LaRhPdIn (P-3m1) was studied in DFT-r2SCAN (remark: metallic, and in good metals electrons carry most of the heat), where its bulk/shear modulus ratio equals 2.85, its longitudinal speed of sound equals 3.66 km s⁻¹, its transverse sound velocity equals 1.79 km s⁻¹, its average sound velocity equals 2.01 km s⁻¹, its characteristic Debye temperature Θ equals 215 K and its lower limit of lattice thermal conductivity equals 0.52 W/m·K.

Within r2SCAN+rVV10, ScInTeSe (R3m) is found to have an average Sc Bader charge of 1.73 e, an average In Bader charge of 0.58 e, an average Te Bader charge of -1.09 e and an average Se Bader charge of -1.23 e.